Computed values

intermetallic BaPtZn (P63/mmc, no. 194), uniaxial strain ∥ [11-20]: +2%, transverse dimensions constant
functional: PBEsol
remark: without LO-TO splitting
maximum zone-center phonon frequency (no LO-TO splitting): 170 1/cm

LiYPdSi (F-43m)
functional: PBEsol
remark: without LO-TO splitting
maximum zone-center phonon frequency (no LO-TO splitting): 361 1/cm

AgHSe (Aem2, no. 39), (100) plane strained biaxially by +1%
functional: r2SCAN+D3(BJ)
remark: without LO-TO splitting
maximum zone-center phonon frequency (no LO-TO splitting): 2352 1/cm

lithium boronitride (P42/mnm, no. 136), at 15 gigapascals
functional: PET-OMat-S (machine-learned potential)
remark: without LO-TO splitting
maximum zone-center phonon frequency (no LO-TO splitting): 1793 1/cm

BiCa2OSbSr2 (I4mm, no. 107)
functional: r2SCAN
remark: without LO-TO splitting
maximum zone-center phonon frequency (no LO-TO splitting): 297 1/cm

barium magnesium oxide (BaMgO2) (P3121, no. 152)
functional: SevenNet-0 (machine-learned potential)
remark: without LO-TO splitting
maximum zone-center phonon frequency (no LO-TO splitting): 596 1/cm

LaBiGa2O6 (Imm2), on the lattice of LaBiAl2O6
functional: r2SCAN
remark: without LO-TO splitting
maximum zone-center phonon frequency (no LO-TO splitting): 784 1/cm

BaClBr (R-3m)
functional: SevenNet-0 (machine-learned potential)
remark: without LO-TO splitting
maximum zone-center phonon frequency (no LO-TO splitting): 140 1/cm